| crystal | symmetry | system | theory | remark | result |
|---|---|---|---|---|---|
| tetragonal ZrOS | P4/nmm | (101) surface, 9.3 Å film | DFT (PBE) | doubtful: it includes the strain energy of another functional's geometry | E_surf 1.2 J/m^2 |
| (110)-oriented alpha-calcium metal surface | - | thickness t = 9.6 Å | PBE+D3(BJ) | doubtful: it includes the strain energy of another functional's geometry | E_surf 0.7 J/m^2 |
| copper zinc indium selenide (CuZn2InSe4) | I-42m | Ni substitutional on Cu, 1/4 substitution | DFT (PBEsol) | - | net μ_spin per cell 1.074 μB; max. atomic spin moment ms 0.828 μB |
| (11-20)-oriented Ga2GeTe surface | R3m | thickness t = 8.3 Å | r2SCAN+D3(BJ) | doubtful: it includes the strain energy of another functional's geometry | E_surf 0.6 J/m^2 |